Calculated properties

With PBEsol, we obtain for Cu2CoNi [Fm-3m] (at 6 GPa) a length of lattice vector a of 5.528 Å, a ρ_calc of 9.621 g/cm3, a nearest-neighbor distance averaged over all atoms of 2.394 Å and a ⟨dNN⟩ (Cu site, 8-fold coordination) of 2.394 Å.
With PBEsol, we obtain for perovskite mercury titanate [R-3c] a V/N of 11.4 Å³ per atom.
Calculations on Sn₂Ge₃Si₃ [P3m1] with RPBE yield a V/N of 26.0 Å³ per atom.
Calculations on Ga₃BSb₄ [R3m] with PBE yield a ρ_calc of 5.433 g/cm3, a nearest-neighbor distance averaged over all atoms of 2.536 Å, a length of lattice vector a of 4.232 Å, a unit-cell edge length c of 41.79 Å and a mean first-shell distance at the Sb site of 2.594 Å.